Computed values

| crystal | space group | system | method | result |
|---|---|---|---|---|
| Hf4Rh5Ir | Cmmm | (010) facet, slab: large | r²SCAN | energy of hydrogen adsorption with the regularized-restored SCAN (r²SCAN) functional -0.463 eV |
| Ta4MoC4 | I4/m | (001) facet | r²SCAN | energy of hydrogen adsorption with the regularized-restored SCAN (r²SCAN) functional -0.45 eV; energy of sulfur adsorption with the regularized-restored SCAN (r²SCAN) functional -3.10 eV; difference in adsorption energies (H minus S) at the r²SCAN level 2.65 eV |
| TiPd5Ge | P4/mmm | (001) facet | r²SCAN | energy of hydrogen adsorption with the regularized-restored SCAN (r²SCAN) functional -0.44 eV; energy of sulfur adsorption with the regularized-restored SCAN (r²SCAN) functional -1.701 eV; difference in adsorption energies (H minus S) at the r²SCAN level 1.26 eV |
| CoPt5 | P4/mmm | (103) facet | r²SCAN | energy of hydrogen adsorption with the regularized-restored SCAN (r²SCAN) functional -0.60 eV; DFT-r2SCAN CO adsorption energy -1.907 eV; E_ads(H) − E_ads(CO) (r²SCAN) 1.31 eV |
| YZr2N3 | I4/mmm | - | r²SCAN | energy of hydrogen adsorption with the regularized-restored SCAN (r²SCAN) functional -0.37 eV |
| DyPtIn | Pnma | (101) surface, slab: large | r²SCAN | energy of hydrogen adsorption with the regularized-restored SCAN (r²SCAN) functional -0.657 eV; DFT-r2SCAN CO adsorption energy -1.16 eV; E_ads(H) − E_ads(CO) (r²SCAN) 0.50 eV |
| BaPd4Bi12 | Im-3 | (100) facet, slab: large | r²SCAN | energy of hydrogen adsorption with the regularized-restored SCAN (r²SCAN) functional 0.23 eV; DFT-r2SCAN CO adsorption energy -0.60 eV; E_ads(H) − E_ads(CO) (r²SCAN) 0.83 eV |
| Ba4Y2Cu6NiO15 | Amm2 | (001) facet | r²SCAN | energy of hydrogen adsorption with the regularized-restored SCAN (r²SCAN) functional -1.44 eV; energy of sulfur adsorption with the regularized-restored SCAN (r²SCAN) functional -0.46 eV; difference in adsorption energies (H minus S) at the r²SCAN level -0.98 eV |
| ScFe2BC | Cmcm | (112) surface | r²SCAN | energy of hydrogen adsorption with the regularized-restored SCAN (r²SCAN) functional -0.818 eV; DFT-r2SCAN CO adsorption energy -2.08 eV; E_ads(H) − E_ads(CO) (r²SCAN) 1.26 eV |
| Co10AlB3 | Fm-3m | (111) surface | r²SCAN | energy of hydrogen adsorption with the regularized-restored SCAN (r²SCAN) functional -0.859 eV; DFT-r2SCAN CO adsorption energy -2.14 eV; E_ads(H) − E_ads(CO) (r²SCAN) 1.28 eV |
| Pd5PbSi | P4/mmm | (001) facet | r²SCAN | energy of hydrogen adsorption with the regularized-restored SCAN (r²SCAN) functional -0.47 eV; energy of oxygen adsorption with the regularized-restored SCAN (r²SCAN) functional 0.87 eV; difference in adsorption energies (H minus O) at the r²SCAN level -1.33 eV |
| Tm3Pt4 | R-3 | (14-50) facet | r²SCAN | energy of hydrogen adsorption with the regularized-restored SCAN (r²SCAN) functional -0.51 eV |
| La2Au3Ge | Fmmm | (111) facet | r²SCAN | energy of hydrogen adsorption with the regularized-restored SCAN (r²SCAN) functional -0.346 eV; DFT-r2SCAN CO adsorption energy -0.87 eV; E_ads(H) − E_ads(CO) (r²SCAN) 0.52 eV |
| L12 Cu3Ag | - | (111) facet | r²SCAN | energy of hydrogen adsorption with the regularized-restored SCAN (r²SCAN) functional -0.308 eV |
| TiW3 | Immm | - | r²SCAN | energy of hydrogen adsorption with the regularized-restored SCAN (r²SCAN) functional -1.18 eV; energy of sulfur adsorption with the regularized-restored SCAN (r²SCAN) functional -3.56 eV; difference in adsorption energies (H minus S) at the r²SCAN level 2.38 eV |
| FeAl (iron monoaluminide) | P4/mmm | (101) facet | r²SCAN | energy of hydrogen adsorption with the regularized-restored SCAN (r²SCAN) functional -0.57 eV; DFT-r2SCAN CH3 adsorption energy 0.48 eV; E_ads(H) − E_ads(CH3) (r²SCAN) -1.05 eV |